Relaxed structures from a DFT study of these cases:
- an O vacancy with added S near the interface of amorphous HfO2 on amorphous In2O3
- an O vacancy near the interface of amorphous HfO2 on amorphous In2O3

They can include metastable forms and reference structures, such as a clean host or a free molecule. Learned potentials proposed many of the starting structures, and made any amorphous part.

A periodic cell (Hf40In52O157S, charge +2), relaxed in r2SCAN:
250
Lattice="11 0 0 0 11 0 0 0 26.2338" pbc="T T T"
O 10.886 9.503 0.02
Hf 7.718 8.156 0.231
Hf 5.548 5.515 0.323
O 9.522 7.167 0.283
O 5.836 9.482 0.255
O 10.974 4.588 0.432
O 3.861 6.481 0.534
In 9.829 0.241 0.628
O 1.072 0.848 0.558
In 1.782 5.719 0.646
O 7.733 0.877 0.736
O 2.719 3.7 0.989
O 2.794 9.701 1.114
In 5.731 0.36 1.384
In 0.768 2.911 1.393
In 4.312 8.316 1.423
O 3.787 1.291 1.583
O 6.491 7.214 1.648
O 8.667 9.361 1.673
O 9.915 1.996 1.868
In 10.721 8.361 1.914
In 7.94 2.874 2.031
O 5.572 4.633 2.092
O 1.514 7.307 2.108
In 2.133 0.173 2.448
O 6.105 2.043 2.621
In 4.189 3.09 2.684
O 1.035 4.805 2.886
O 8.239 4.708 3.09
O 0.195 10.226 3.077
O 5.626 10.173 3.212
O 1.384 1.979 3.28
In 7.486 9.181 3.336
In 6.473 5.963 3.442
O 4.263 7.502 3.395
In 10.157 5.36 3.59
O 10.009 7.475 3.735
In 2.365 6.465 3.805
In 10.305 1.421 3.889
O 8.269 1.97 4.054
O 3.505 4.526 4.173
In 6.352 0.957 4.531
O 7.146 7.585 4.519
O 2.691 10.564 4.477
O 4.349 2.004 4.616
In 1.577 3.627 4.649
O 10.436 3.434 4.723
In 4.242 9.058 4.83
O 7.895 10.427 4.938
In 0.806 9.605 5.04
O 2.241 8.063 5.298
In 8.302 3.611 5.415
O 6.404 5.029 5.39
O 1.29 5.597 5.579
In 8.956 7.533 5.645
O 10.727 0.481 5.686
O 9.24 5.505 5.672
In 4.808 3.72 5.785
In 3.216 0.877 6.09
O 5.121 10.695 6.134
O 6.711 2.417 6.16
O 1.848 2.593 6.453
O 10.373 8.896 6.472
O 4.621 7.915 6.608
In 9.005 10.565 6.645
In 10.767 4.948 7.005
In 2.627 6.742 7.005
In 6.021 6.354 7.076
O 4.188 5.19 7.249
O 7.574 7.901 7.198
O 4.242 2.315 7.407
O 9.679 3.096 7.409
In 0.332 1.576 7.51
O 1.903 10.892 7.548
In 6.042 1.359 7.794
In 5.746 9.34 7.821
O 7.429 10.765 8.063
O 1.564 5.04 8.159
O 10.117 6.497 8.287
O 10.142 0.081 8.392
In 2.918 3.56 8.409
O 7.329 5.182 8.521
O 1.744 7.701 8.629
In 0.363 9.234 8.552
O 4.741 10.967 8.966
In 8.289 7.152 9.057
O 5.849 7.67 9.089
O 1.5 2.141 9.343
In 8.725 3.449 9.3
In 2.693 0.341 9.521
O 6.721 2.395 9.504
In 0.677 6.071 9.733
O 9.556 8.832 9.711
O 10.397 4.374 10.017
In 6.072 4.492 10.024
In 8.675 10.81 9.984
O 4.137 3.839 10.073
O 1.317 10.046 10.368
O 9.344 1.812 10.651
In 5.641 0.869 10.764
O 6.72 10.056 10.825
In 0.358 2.849 11.081
In 5.743 8.046 11.108
O 7.834 7.278 11.162
O 3.66 1.039 11.292
O 7.745 4.281 11.336
O 1.614 4.68 11.412
O 5.561 5.883 11.538
O 0.453 7.189 11.478
O 3.456 7.572 11.557
In 3.646 4.917 11.769
In 9.614 8.235 11.815
In 1.813 8.894 11.973
O 9.034 10.287 12.06
In 8.307 2.632 12.435
O 6.685 1.294 12.483
O 1.052 1.641 12.813
In 7.502 5.866 12.75
O 10.251 3.693 12.88
In 0.233 5.549 12.947
In 3.148 1.99 13.024
S 3.258 6.903 13.126
O 5.818 8.751 13.098
In 7.154 10.357 13.155
O 4.408 3.636 13.263
O 0.148 9.003 13.344
O 9.391 6.767 13.389
O 3.181 9.596 13.466
In 10.239 10.843 13.639
O 9.265 1.617 14.039
O 1.561 4.079 14.233
O 7.266 3.501 14.273
O 6.304 6.036 14.495
Hf 0.174 2.685 14.556
O 8.791 9.425 14.628
Hf 4.565 8.429 14.687
O 3.673 1.111 14.795
Hf 5.455 4.158 14.938
O 0.566 6.35 14.926
In 2.203 10.562 14.974
O 6.897 0.366 15.159
O 0.438 0.577 15.208
Hf 10.397 7.989 15.164
Hf 2.265 5.457 15.635
Hf 8.016 2.175 15.683
O 9.737 3.587 15.718
O 6.307 8.536 15.701
O 1.222 8.823 15.691
O 3.589 3.938 15.963
O 3.408 7.143 15.994
O 3.883 9.78 16.146
O 9.025 6.478 16.179
Hf 4.992 0.675 16.297
O 5.945 2.578 16.347
Hf 7.056 6.843 16.474
Hf 8.051 10.002 16.505
O 9.168 0.751 16.622
O 1.005 2.47 16.583
O 5.755 5.266 16.757
O 9.952 9.117 16.892
Hf 9.378 4.754 17.3
Hf 2.317 8.51 17.331
Hf 0.132 0.852 17.433
O 1.716 5.058 17.427
O 8.091 3.209 17.537
O 6.293 10.74 17.541
O 3.686 1.183 17.707
Hf 2.62 3.098 17.722
O 7.659 8.336 17.757
O 1.505 10.393 17.816
Hf 6.319 3.969 18.127
O 0.742 7.471 18.101
O 7.654 5.619 18.304
O 4.442 3.465 18.589
O 10.609 4.494 18.792
O 8.551 10.289 18.829
Hf 10.037 8.617 18.907
O 10.071 1.601 19.036
O 1.497 1.664 18.97
O 3.16 9.035 19.155
Hf 6.6 9.638 19.164
Hf 2.937 0.123 19.416
Hf 1.217 5.845 19.415
O 5.804 7.826 19.396
O 2.144 3.894 19.647
O 3.153 6.3 19.554
O 9.035 7.256 19.914
O 4.96 10.653 19.957
Hf 0.23 2.954 20.153
O 6.145 4.478 20.156
Hf 7.139 6.422 20.268
O 10.579 9.964 20.275
Hf 8.953 0.594 20.425
Hf 4.022 7.689 20.532
O 7.21 1.803 20.57
Hf 4.115 3.649 20.568
O 0.466 7.476 20.6
O 3.687 1.684 20.78
O 7.224 10.241 21.058
O 0.303 4.934 21.185
O 1.969 10.736 21.231
O 9.586 2.494 21.347
O 8.457 5.138 21.29
O 5.467 6.683 21.544
Hf 5.651 0.758 21.56
Hf 7.468 3.49 21.841
Hf 0.872 9.108 21.781
Hf 9.899 6.543 21.868
O 1.104 2.476 21.986
O 3.215 4.732 21.979
O 7.808 7.585 22.016
O 2.766 8.057 22.06
O 5.388 2.833 22.168
O 9.332 0.132 22.367
O 10.018 8.536 22.651
O 4.266 10.927 22.739
Hf 2.492 1.074 22.834
Hf 8.061 9.568 22.906
Hf 1.334 4.451 23.033
O 6.47 4.795 23.185
O 0.662 6.474 23.19
Hf 10.242 1.786 23.293
Hf 6.495 6.812 23.416
O 6.795 0.327 23.496
O 8.227 2.783 23.521
Hf 4.451 4.409 23.63
O 6.17 8.844 23.639
O 0.825 0.587 23.807
O 3.001 2.835 23.813
O 9.223 6.284 23.907
O 1.161 9.033 23.855
O 10.771 3.657 24.01
O 4.581 6.439 24.02
Hf 2.627 7.307 24.047
O 2.514 5.229 24.5
Hf 5.035 10.304 24.548
Hf 10.476 7.878 24.713
O 8.588 9.022 24.813
O 3.148 0.448 24.865
O 3.529 8.924 24.925
O 9.368 1.107 25.011
Hf 7.444 1.777 25.108
In 9.409 4.747 25.333
O 6.91 6.556 25.438
O 4.995 3.89 25.514
O 5.497 1.135 25.571
O 1.267 7.338 25.621
Hf 1.791 10.118 25.57
In 3.557 2.258 25.878
O 7.858 3.59 26.184

A periodic cell (Hf40In52O157S, charge +2), relaxed in r2SCAN:
250
Lattice="11 0 0 0 11 0 0 0 26.2338" pbc="T T T"
O 10.883 9.493 -0.001
Hf 7.722 8.14 0.204
Hf 5.591 5.481 0.318
O 9.528 7.171 0.281
O 5.837 9.48 0.258
O 10.969 4.562 0.379
In 1.804 5.667 0.501
O 3.892 6.439 0.513
O 1.036 0.832 0.587
In 9.824 0.231 0.662
O 7.709 0.894 0.757
O 2.681 3.669 0.996
O 2.765 9.656 1.136
In 5.697 0.351 1.39
In 0.713 2.905 1.422
In 4.312 8.287 1.378
O 3.743 1.265 1.588
O 6.476 7.19 1.613
O 8.65 9.37 1.649
O 9.866 1.989 1.941
In 10.713 8.312 1.87
In 7.88 2.853 2.03
O 1.476 7.179 2.039
O 5.552 4.615 2.105
In 2.082 0.143 2.462
O 6.05 2.018 2.663
In 4.157 3.071 2.667
O 0.894 4.689 2.902
O 0.155 10.168 3.055
O 8.135 4.68 3.164
O 5.572 10.169 3.227
O 1.293 1.92 3.327
In 7.471 9.236 3.312
O 4.272 7.45 3.388
In 6.269 6.046 3.469
In 10.077 5.372 3.586
In 2.329 6.403 3.734
O 9.999 7.487 3.734
In 10.22 1.44 3.988
O 8.182 1.973 4.096
O 3.443 4.513 4.119
O 7.095 7.634 4.468
O 2.6 10.545 4.531
In 6.264 0.941 4.601
O 4.25 2.007 4.646
In 1.539 3.574 4.63
In 4.189 9.038 4.834
O 10.365 3.415 4.915
In 0.696 9.531 5.004
O 7.835 10.434 4.964
O 2.19 8.022 5.194
In 8.071 3.717 5.28
O 6.277 5.111 5.451
O 1.226 5.566 5.524
O 9.159 5.515 5.619
In 8.848 7.529 5.623
O 10.631 0.438 5.766
In 4.717 3.723 5.791
In 3.122 0.88 6.132
O 5.014 10.692 6.146
O 6.591 2.463 6.213
O 1.744 2.602 6.482
O 10.303 8.848 6.494
O 4.532 7.93 6.67
In 8.909 10.499 6.707
In 10.701 4.733 6.824
In 2.494 6.734 6.907
O 3.98 5.201 7.139
O 7.533 7.937 7.201
In 5.844 6.327 7.287
O 4.122 2.352 7.482
In 0.217 1.57 7.59
O 9.698 3.067 7.706
O 1.805 10.956 7.65
In 5.635 9.41 7.854
In 5.942 1.489 7.951
O 7.333 10.886 8.074
O 1.325 5.076 8.194
O 9.574 5.857 8.333
In 2.79 3.67 8.393
O 1.549 7.72 8.439
O 10.001 0.004 8.532
In 0.436 9.421 8.576
O 6.976 5.162 8.844
O 4.653 10.983 9.046
In 8.088 7.182 9.101
O 5.919 7.74 9.118
O 1.424 2.219 9.358
In 8.852 4.035 9.426
In 0.273 6.371 9.504
In 2.66 0.46 9.623
O 9.983 8.202 9.707
O 6.441 2.319 9.793
O 3.979 4.569 9.891
In 8.455 0.249 10.025
O 1.332 10.085 10.432
In 5.868 4.255 10.505
O 9.321 2.131 10.602
O 10.486 4.752 10.625
O 6.726 10.139 10.771
O 3.677 7.85 10.913
In 5.478 0.82 11.024
In 0.367 2.85 11.129
In 5.725 8.255 11.146
In 3.038 5.863 11.165
O 7.804 7.431 11.231
O 3.536 1.279 11.369
O 7.712 4.411 11.444
O 1.125 6.878 11.458
O 1.958 4.157 11.816
In 9.727 8.324 11.763
In 2.081 8.795 11.865
O 9.169 10.358 11.857
O 5.494 6.081 12.147
O 6.927 1.218 12.427
In 8.366 2.708 12.523
O 0.954 1.539 12.801
In 0.3 5.412 12.841
In 7.746 6.016 12.808
In 3.049 2.581 13.012
O 10.268 3.641 13.031
O 4.905 3.497 13.066
O 0.279 8.999 13.146
O 5.95 8.884 13.158
In 7.402 10.376 13.235
O 9.646 6.826 13.255
In 10.538 10.95 13.337
S 4.343 6.214 13.383
O 3.263 9.345 13.473
O 9.303 1.496 14.049
O 7.4 3.447 14.302
O 1.666 3.872 14.351
O 3.728 1.186 14.633
Hf 0.181 2.579 14.649
O 6.84 5.965 14.616
O 8.927 9.393 14.554
O 0.825 6.381 14.689
Hf 4.683 8.436 14.711
Hf 5.569 4.175 14.815
In 2.337 10.62 14.8
Hf 10.559 8.008 15.082
O 6.964 0.346 15.162
O 0.512 0.496 15.194
Hf 2.415 5.419 15.578
O 1.31 8.87 15.594
Hf 8.061 2.146 15.714
O 9.784 3.54 15.758
O 6.406 8.504 15.765
O 3.718 3.894 15.899
O 3.45 7.177 15.957
O 3.944 9.828 16.078
Hf 5.02 0.716 16.199
O 9.269 6.496 16.207
O 6.001 2.587 16.313
Hf 7.222 6.817 16.482
Hf 8.147 9.997 16.468
O 9.227 0.742 16.639
O 1.014 2.397 16.631
O 5.794 5.347 16.728
O 10.086 9.207 16.843
Hf 9.453 4.73 17.31
Hf 2.357 8.521 17.27
Hf 0.171 0.753 17.436
O 1.8 5.037 17.359
O 6.324 10.721 17.483
O 8.115 3.212 17.553
O 3.73 1.171 17.651
Hf 2.663 3.058 17.69
O 7.882 8.34 17.776
O 1.586 10.36 17.829
Hf 6.328 4.002 18.051
O 0.796 7.463 18.056
O 7.735 5.622 18.272
O 4.479 3.448 18.561
O 10.692 4.466 18.782
Hf 10.015 8.592 18.823
O 8.581 10.33 18.81
O 1.565 1.627 18.975
O 10.138 1.567 19.045
O 3.255 9.002 19.089
Hf 6.646 9.656 19.115
O 5.891 7.819 19.343
Hf 2.995 0.102 19.38
Hf 1.279 5.832 19.377
O 2.19 3.872 19.614
O 3.222 6.249 19.555
O 9.107 7.207 19.915
O 5.007 10.643 19.941
Hf 0.291 2.92 20.139
O 6.192 4.471 20.113
Hf 7.194 6.407 20.239
O 10.596 9.908 20.226
Hf 8.992 0.587 20.422
Hf 4.158 3.65 20.536
Hf 4.081 7.68 20.481
O 7.251 1.785 20.59
O 0.543 7.428 20.582
O 3.749 1.677 20.752
O 7.254 10.23 21.042
O 0.351 4.904 21.17
O 2.009 10.716 21.201
O 8.493 5.119 21.289
O 9.629 2.476 21.351
Hf 5.675 0.754 21.54
O 5.514 6.669 21.501
Hf 0.899 9.082 21.722
Hf 7.502 3.478 21.834
Hf 9.952 6.515 21.835
O 1.148 2.448 21.975
O 3.244 4.7 21.976
O 7.837 7.572 22
O 2.825 8.054 22.015
O 5.42 2.834 22.158
O 9.371 0.103 22.366
O 10.052 8.51 22.622
O 4.293 10.931 22.738
Hf 2.506 1.046 22.824
Hf 8.084 9.545 22.876
Hf 1.366 4.426 23.009
O 6.496 4.783 23.186
O 0.711 6.46 23.164
Hf 10.261 1.761 23.299
Hf 6.501 6.806 23.38
O 6.823 0.318 23.507
O 8.252 2.789 23.537
Hf 4.483 4.38 23.616
O 6.185 8.835 23.627
O 0.843 0.581 23.819
O 3.023 2.808 23.808
O 1.193 9.031 23.808
O 9.275 6.264 23.895
O 10.801 3.634 23.984
O 4.585 6.42 23.963
Hf 2.652 7.303 23.99
O 2.521 5.217 24.507
Hf 5.047 10.295 24.539
Hf 10.493 7.867 24.679
O 8.602 8.995 24.787
O 3.15 0.415 24.875
O 3.548 8.899 24.926
O 9.373 1.103 25.035
Hf 7.444 1.753 25.1
In 9.4 4.693 25.278
O 6.921 6.545 25.408
O 4.984 3.872 25.517
O 5.491 1.125 25.575
O 1.294 7.367 25.585
Hf 1.791 10.075 25.559
In 3.533 2.238 25.872
O 7.826 3.599 26.192

A periodic cell (Hf40In52O157S, charge +3, net moment 1 μB), relaxed in r2SCAN:
250
Lattice="11 0 0 0 11 0 0 0 26.2338" pbc="T T T"
O 10.872 9.464 0.02
Hf 7.711 8.12 0.225
Hf 5.543 5.479 0.331
O 9.518 7.159 0.325
O 5.831 9.469 0.259
O 1.067 0.778 0.543
O 10.954 4.534 0.457
In 1.817 5.612 0.543
In 9.783 0.182 0.623
O 3.851 6.435 0.582
O 7.716 0.849 0.722
O 2.695 3.629 0.98
O 2.7 9.563 1.187
In 0.74 2.788 1.254
In 5.742 0.338 1.387
In 4.356 8.296 1.412
O 3.785 1.233 1.58
O 6.449 7.207 1.645
O 8.627 9.359 1.681
O 9.886 1.944 1.851
In 10.647 8.38 1.915
In 7.93 2.886 2.026
O 5.574 4.599 2.103
O 1.481 7.253 2.099
In 2.123 0.158 2.451
O 6.11 2.017 2.624
In 4.184 3.052 2.678
O 1.091 5.102 2.839
O 8.259 4.779 2.938
O 0.185 10.229 3.059
O 1.385 2.048 3.203
O 5.596 10.175 3.232
In 6.511 5.946 3.43
O 4.253 7.547 3.413
In 7.456 9.2 3.359
In 10.129 5.402 3.547
O 10.06 7.516 3.763
In 10.3 1.471 3.878
In 2.451 6.495 3.874
O 8.268 2.066 4.086
O 3.508 4.521 4.149
O 7.188 7.57 4.499
O 2.65 10.609 4.495
In 6.341 0.992 4.558
O 4.344 2.017 4.629
O 10.486 3.508 4.606
In 1.595 3.661 4.616
In 4.221 9.112 4.849
O 7.878 10.488 4.923
In 0.768 9.626 5.032
O 2.228 8.104 5.31
O 6.424 5.025 5.388
In 8.301 3.62 5.507
O 9.249 5.51 5.621
O 1.329 5.611 5.581
O 10.703 0.525 5.669
In 8.972 7.54 5.673
In 4.807 3.737 5.793
In 3.19 0.906 6.124
O 6.694 2.414 6.211
O 5.08 10.719 6.165
O 1.822 2.622 6.423
O 10.351 8.948 6.475
O 4.601 7.948 6.627
In 8.972 10.606 6.646
In 10.782 4.98 6.969
In 2.629 6.791 7.037
In 6.018 6.382 7.08
O 4.18 5.231 7.211
O 7.562 7.931 7.17
O 4.211 2.356 7.427
O 9.647 3.147 7.356
In 0.326 1.614 7.508
O 1.878 10.94 7.599
In 5.706 9.382 7.848
In 6.001 1.404 7.873
O 7.393 10.799 8.074
O 1.557 5.084 8.152
O 10.046 6.497 8.237
O 10.103 0.151 8.381
In 2.92 3.619 8.437
O 7.304 5.205 8.544
O 1.669 7.741 8.62
In 0.355 9.33 8.556
O 4.706 0.019 9.043
In 8.248 7.213 9.066
O 5.915 7.715 9.095
O 1.484 2.2 9.338
In 8.69 3.502 9.284
In 2.667 0.413 9.607
O 6.667 2.452 9.571
In 0.597 6.094 9.686
O 9.54 8.879 9.688
O 10.396 4.373 9.979
In 8.632 10.856 9.978
O 4.102 4.082 10.068
In 6.078 4.557 10.111
O 1.302 10.077 10.407
O 9.306 1.862 10.628
In 5.579 0.943 10.875
O 6.683 10.134 10.882
O 3.515 7.577 11.038
In 0.331 2.869 11.079
In 5.71 8.126 11.125
O 7.826 7.345 11.182
O 3.598 1.238 11.367
O 7.773 4.367 11.365
O 0.368 7.151 11.44
O 1.596 4.706 11.468
O 5.606 5.981 11.637
In 3.596 5.286 11.673
In 9.598 8.283 11.814
In 1.863 8.687 11.804
O 9.061 10.339 12.026
In 8.312 2.696 12.439
O 6.7 1.361 12.543
O 0.959 1.604 12.782
In 7.469 5.946 12.812
O 10.249 3.698 12.89
In 0.178 5.55 12.954
In 3.033 2.294 13.094
O 4.351 3.914 13.245
O 5.877 8.798 13.159
In 7.227 10.412 13.178
O 0.205 9.001 13.286
O 9.368 6.813 13.415
S 3.004 6.911 13.438
O 3.218 9.293 13.418
In 10.409 10.925 13.463
O 9.258 1.604 14.02
O 1.613 3.952 14.236
O 7.276 3.663 14.282
Hf 0.15 2.646 14.591
O 6.131 6.23 14.561
O 8.852 9.471 14.604
O 3.674 1.056 14.652
Hf 4.781 8.243 14.761
Hf 5.43 4.236 14.945
In 2.274 10.461 14.881
O 0.504 6.27 14.952
Hf 10.422 8.029 15.119
O 6.924 0.376 15.157
O 0.511 0.532 15.173
Hf 8.008 2.197 15.645
Hf 2.271 5.452 15.619
O 9.731 3.597 15.696
O 1.274 8.761 15.654
O 6.455 8.556 15.806
O 3.595 3.925 15.97
O 3.992 9.734 16.017
Hf 4.995 0.648 16.223
O 9.038 6.466 16.208
O 3.446 7.1 16.189
O 5.944 2.579 16.291
Hf 8.1 10.033 16.487
O 9.188 0.795 16.593
O 0.974 2.448 16.596
Hf 7.123 6.838 16.601
O 5.802 5.251 16.788
O 10.012 9.178 16.861
Hf 9.408 4.721 17.306
Hf 0.149 0.793 17.412
O 1.714 5.039 17.428
Hf 2.304 8.449 17.354
O 8.102 3.186 17.523
O 6.287 10.718 17.508
O 3.692 1.152 17.641
Hf 2.62 3.079 17.711
O 7.82 8.326 17.845
O 1.556 10.366 17.789
Hf 6.33 3.923 18.13
O 0.711 7.458 18.129
O 7.691 5.579 18.341
O 4.45 3.415 18.587
O 10.621 4.449 18.811
O 8.54 10.339 18.801
Hf 9.955 8.591 18.859
O 10.108 1.548 19.04
O 1.525 1.632 18.955
O 3.194 9.007 19.14
Hf 6.605 9.64 19.145
Hf 2.954 0.098 19.381
Hf 1.22 5.812 19.428
O 5.839 7.797 19.362
O 3.157 6.267 19.576
O 2.156 3.863 19.653
O 9.075 7.194 19.948
O 4.972 10.642 19.945
Hf 0.249 2.907 20.148
O 6.148 4.447 20.161
Hf 7.159 6.392 20.285
O 10.547 9.891 20.259
Hf 8.965 0.57 20.423
Hf 4.038 7.668 20.521
O 7.216 1.772 20.576
Hf 4.116 3.621 20.564
O 0.514 7.409 20.655
O 3.698 1.655 20.78
O 7.23 10.202 21.052
O 0.31 4.881 21.205
O 1.969 10.7 21.201
O 9.6 2.453 21.348
O 8.463 5.1 21.312
O 5.481 6.669 21.542
Hf 5.654 0.731 21.556
Hf 7.474 3.455 21.845
Hf 0.868 9.073 21.764
Hf 9.922 6.498 21.874
O 1.114 2.43 21.991
O 3.222 4.694 22.001
O 7.82 7.546 22.035
O 2.794 8.035 22.065
O 5.393 2.8 22.18
O 9.342 0.085 22.369
O 10.03 8.491 22.666
O 4.269 10.887 22.736
Hf 2.492 1.021 22.821
Hf 8.07 9.526 22.898
Hf 1.345 4.399 23.037
O 6.473 4.76 23.196
O 0.676 6.417 23.221
Hf 10.254 1.735 23.286
Hf 6.489 6.779 23.419
O 6.8 0.292 23.494
O 8.248 2.763 23.528
Hf 4.466 4.356 23.634
O 6.174 8.807 23.651
O 0.829 0.527 23.795
O 3.011 2.779 23.817
O 9.242 6.238 23.935
O 1.171 8.977 23.857
O 10.802 3.591 24.04
O 4.577 6.391 24.027
Hf 2.633 7.268 24.033
O 2.509 5.181 24.535
Hf 5.034 10.269 24.541
Hf 10.479 7.828 24.72
O 8.588 8.98 24.816
O 3.143 0.379 24.881
O 9.371 1.071 25.011
O 3.536 8.868 24.957
Hf 7.442 1.734 25.091
In 9.401 4.665 25.31
O 6.905 6.523 25.447
O 4.985 3.855 25.531
O 5.492 1.103 25.56
O 1.278 7.308 25.644
Hf 1.79 10.04 25.572
In 3.574 2.201 25.864
O 7.841 3.549 26.174

A periodic cell (Hf40In52O157S, charge +3, net moment 1 μB), relaxed in r2SCAN:
250
Lattice="11 0 0 0 11 0 0 0 26.2338" pbc="T T T"
O 10.87 9.466 0.014
Hf 7.715 8.114 0.207
Hf 5.572 5.469 0.324
O 9.521 7.16 0.316
O 5.835 9.471 0.266
O 10.945 4.523 0.435
In 1.825 5.578 0.461
O 1.038 0.781 0.567
O 3.864 6.404 0.579
In 9.784 0.188 0.656
O 7.712 0.862 0.746
O 2.677 3.609 0.981
O 2.679 9.553 1.193
In 0.71 2.794 1.282
In 5.728 0.338 1.393
In 4.342 8.286 1.366
O 3.768 1.226 1.588
O 6.448 7.189 1.621
O 8.619 9.357 1.675
O 9.857 1.952 1.923
In 10.639 8.354 1.89
In 7.898 2.892 2.042
O 1.44 7.151 2.047
O 5.598 4.576 2.098
In 2.091 0.146 2.456
O 6.1 1.994 2.666
In 4.192 3.047 2.658
O 1.049 5.013 2.848
O 8.236 4.793 2.921
O 0.157 10.198 3.051
O 1.329 2.016 3.232
O 5.558 10.189 3.247
In 7.428 9.239 3.338
In 6.477 5.959 3.431
O 4.252 7.546 3.382
In 10.105 5.372 3.53
In 2.453 6.471 3.802
O 10.078 7.495 3.753
In 10.246 1.501 3.963
O 3.518 4.53 4.098
O 8.225 2.131 4.164
O 7.156 7.599 4.463
O 2.584 10.62 4.524
In 6.295 0.996 4.612
O 4.282 2.038 4.642
In 1.63 3.63 4.579
O 10.506 3.516 4.743
In 4.188 9.12 4.823
O 7.851 10.506 4.926
In 0.703 9.582 5.011
O 2.208 8.093 5.221
O 6.398 5.069 5.435
O 1.363 5.596 5.538
In 8.204 3.655 5.594
O 9.224 5.507 5.579
In 8.925 7.525 5.611
O 10.602 0.489 5.738
In 4.777 3.754 5.789
In 3.125 0.927 6.133
O 5.011 10.733 6.157
O 6.601 2.439 6.272
O 1.721 2.648 6.45
O 10.324 8.891 6.487
O 4.567 7.972 6.632
In 8.882 10.493 6.702
In 10.816 4.832 6.796
In 2.587 6.795 6.942
O 4.072 5.249 7.121
In 5.93 6.393 7.186
O 7.602 7.983 7.16
In 0.198 1.598 7.545
O 4.114 2.378 7.452
O 9.618 3.151 7.49
O 1.797 10.993 7.631
In 5.597 9.445 7.871
In 5.91 1.487 7.981
O 7.316 10.877 8.096
O 1.386 5.128 8.194
O 9.653 5.915 8.288
In 2.792 3.675 8.376
O 1.58 7.769 8.432
O 9.989 0.043 8.497
In 0.444 9.458 8.566
O 7.073 5.198 8.704
O 4.622 0.013 9.059
In 8.142 7.235 9.065
O 5.955 7.766 9.068
O 1.373 2.239 9.315
In 8.904 4.071 9.378
In 0.324 6.41 9.514
In 2.627 0.496 9.632
O 10.026 8.242 9.704
O 6.415 2.365 9.786
O 3.969 4.493 9.877
In 8.447 0.244 10.019
In 5.94 4.395 10.335
O 1.328 10.103 10.434
O 9.308 2.144 10.536
O 10.525 4.743 10.559
O 6.679 10.164 10.833
O 3.653 7.845 10.892
In 5.455 0.875 11.019
In 0.35 2.844 11.126
In 5.705 8.214 11.127
In 3.11 5.824 11.167
O 7.849 7.487 11.174
O 3.51 1.319 11.38
O 7.778 4.42 11.376
O 1.145 6.852 11.47
O 5.645 6.064 11.746
O 1.938 4.134 11.813
In 9.719 8.337 11.768
In 2.068 8.778 11.85
O 9.14 10.38 11.856
O 6.857 1.272 12.468
In 8.343 2.731 12.492
O 0.909 1.524 12.805
In 0.277 5.419 12.834
In 7.639 6.053 12.75
In 2.95 2.568 13.029
O 10.256 3.639 13.008
O 0.264 8.998 13.149
O 4.759 3.677 13.154
O 9.59 6.815 13.246
O 5.935 8.789 13.178
In 7.323 10.364 13.191
In 10.479 10.937 13.38
S 4.061 5.991 13.493
O 3.244 9.242 13.497
O 9.268 1.522 14.041
O 7.316 3.44 14.288
O 1.637 3.865 14.377
O 8.902 9.416 14.532
O 3.704 1.182 14.599
O 6.762 6.001 14.619
Hf 0.148 2.581 14.653
O 0.768 6.366 14.714
Hf 4.661 8.348 14.746
In 2.326 10.579 14.783
Hf 5.585 4.227 14.957
O 6.939 0.344 15.149
Hf 10.529 8.004 15.073
O 0.512 0.497 15.199
Hf 2.379 5.445 15.587
O 1.288 8.851 15.611
Hf 8.041 2.139 15.704
O 9.738 3.549 15.739
O 6.39 8.492 15.79
O 3.688 3.907 15.962
O 3.966 9.819 16.029
O 3.432 7.182 16.099
Hf 4.997 0.7 16.186
O 9.239 6.484 16.219
O 5.991 2.588 16.343
Hf 7.221 6.815 16.509
Hf 8.118 9.997 16.453
O 9.209 0.738 16.623
O 0.977 2.413 16.648
O 5.806 5.323 16.782
O 10.048 9.187 16.826
Hf 9.449 4.715 17.323
Hf 2.306 8.503 17.314
Hf 0.16 0.758 17.437
O 1.764 5.042 17.388
O 6.306 10.719 17.474
O 3.705 1.161 17.633
O 8.119 3.191 17.567
Hf 2.652 3.074 17.689
O 7.865 8.335 17.794
O 1.566 10.362 17.839
Hf 6.346 3.964 18.115
O 0.751 7.463 18.1
O 7.737 5.603 18.302
O 4.478 3.42 18.586
O 10.671 4.447 18.811
Hf 9.965 8.591 18.814
O 8.56 10.332 18.806
O 1.554 1.623 18.983
O 10.126 1.548 19.052
O 3.24 8.998 19.111
Hf 6.624 9.657 19.115
Hf 2.98 0.101 19.379
Hf 1.264 5.815 19.401
O 5.885 7.815 19.372
O 2.183 3.863 19.636
O 3.206 6.241 19.581
O 9.108 7.194 19.932
O 4.999 10.66 19.933
Hf 0.282 2.901 20.146
O 6.186 4.459 20.147
O 10.569 9.877 20.238
Hf 7.191 6.403 20.261
Hf 8.984 0.567 20.428
Hf 4.069 7.67 20.5
O 7.243 1.773 20.592
Hf 4.137 3.633 20.552
O 0.555 7.394 20.639
O 3.724 1.664 20.782
O 7.242 10.21 21.048
O 0.341 4.878 21.198
O 1.995 10.695 21.203
O 8.488 5.104 21.305
O 9.624 2.452 21.36
Hf 5.669 0.741 21.546
O 5.504 6.656 21.527
Hf 0.884 9.066 21.735
Hf 7.502 3.46 21.844
Hf 9.952 6.494 21.852
O 1.136 2.425 21.994
O 3.238 4.689 22.005
O 7.836 7.551 22.02
O 2.826 8.04 22.049
O 5.417 2.814 22.173
O 9.365 0.079 22.374
O 10.05 8.485 22.649
O 4.29 10.898 22.741
Hf 2.505 1.017 22.82
Hf 8.081 9.523 22.885
Hf 1.361 4.396 23.022
O 6.499 4.758 23.206
O 0.703 6.422 23.207
Hf 10.268 1.732 23.297
Hf 6.497 6.781 23.394
O 6.819 0.293 23.509
O 8.265 2.77 23.542
Hf 4.49 4.348 23.626
O 6.184 8.807 23.65
O 0.846 0.535 23.815
O 3.034 2.772 23.815
O 1.189 8.985 23.837
O 9.269 6.234 23.922
O 10.819 3.592 24.031
O 4.586 6.387 24.009
Hf 2.651 7.274 24.007
O 2.517 5.181 24.534
Hf 5.046 10.272 24.538
Hf 10.489 7.827 24.7
O 8.599 8.972 24.802
O 3.15 0.369 24.892
O 9.383 1.079 25.036
O 3.547 8.861 24.968
Hf 7.452 1.728 25.096
In 9.39 4.647 25.282
O 6.918 6.519 25.427
O 4.982 3.851 25.533
O 5.496 1.103 25.571
O 1.292 7.322 25.626
Hf 1.784 10.033 25.562
In 3.568 2.197 25.86
O 7.828 3.555 26.181
